Simulation summary

crystal; symmetry; case; method; remark; result
hexagonal LaHBr₂; P6₃/mmc, hexagonal; two-dimensional (2D) nanosheet, 1L; rev-vdW-DF2; -; electron affinity (EA) 3.48 eV
orthorhombic AlGaZnSc; Pmmm, orthorhombic; -; DFT-HSE06; -; electronic DOS in a window of about ±0.4 eV centered on the Fermi energy 0.250 states/eV per atom
orthorhombic AlBN₂; Imm2, orthorhombic; zinc substitutional on boron (site 1 of 3), 25% Zn substitution; rev-vdW-DF2; doubtful; "total spin magnetic moment of the cell 0.054 μB; maximum spin magnetic moment on a single atom 0.020 μB"
Sc2RhIn8; P4/mmm; neutral In interstitial, 33-atom cell; DFT-r2SCAN; -; max. displacement of host atoms 0.188 Å
hexagonal Cu₂Ca₂AsSb; P-6m2, hexagonal; neutral hydrogen interstitial, 24-site supercell, all Δμ = 0 relative to the elemental phases; r²SCAN+SOC; doubtful: it includes the strain energy of another functional's geometry; formation energy 0.33 eV
tetragonal W₃Ta₅; P4/mmm, tetragonal; -; r²SCAN+rVV10; -; electronic DOS in a window of about ±0.4 eV centered on the Fermi energy 0.867 states/eV per atom
Cu2ZnSiSTe3; Cm; As substituting for Te (site 1 of 2), 1 in 12; DFT-r2SCAN; -; "lattice constant a 8.021 Å; unit-cell edge length b 8.207 Å; cell length c 7.006 Å; average bond length at the dopant site (4 nearest neighbors) 2.379 Å; change in average atomic volume -1.607 %"
tetragonal Ni₂Co₂Fe₃Mn₃; P4mm, tetragonal; -; DFT-r2SCAN; doubtful: it includes the strain energy of another functional's geometry; ΔEf 0.19 eV per atom
orthorhombic Zn₂Cd₂S₃Se; Amm2, orthorhombic; iodine substitutional on sulfur (site 2 of 2), substituted fraction x = 1/12; DFT-PBEsol; -; energy of substitution 1.55 eV
tetragonal Ba₅O₄; I4/m, tetragonal; -; r²SCAN+D3(BJ); -; ΔEf -2.45 eV per atom
TaVSi; Pnma; (001) surface, 3.9 Å film; DFT (LDA); -; electronic DOS in a window of about ±0.2 eV centered on the Fermi energy 0.831 states/eV per atom
rhombohedral Zn₂SbNi₃O₈; R-3m, rhombohedral; indium substitutional on zinc, substituted fraction x = 1/4; DFT-PBEsol; not the ground state; energy of substitution 0.35 eV
TiWCo3Al3; P-4m2; Cr substituting for W, 1 in 4; DFT-PBEsol; -; "electronic DOS in a window of about ±0.4 eV centered on the Fermi energy 1.038 states/eV per atom; spin polarisation near the Fermi level 2.26 %; total spin magnetic moment of the cell 4.961 μB; maximum spin magnetic moment on a single atom 2.167 μB"
orthorhombic GaCu₂Ni₃; Cmmm, orthorhombic; (010) surface plane, 10.9 Å thick; DFT-PBEsol; -; surface energy 2.31 J/m^2
Re2S3Se; P-1; sheet, 2 layers; r²SCAN+D3(BJ); -; electron affinity (EA) 4.53 eV
Pt4Si; P4/nmm; (100) surface, 3.9 Å film; DFT-HSE06; doubtful: it includes the strain energy of another functional's geometry; surface energy 1.83 J/m^2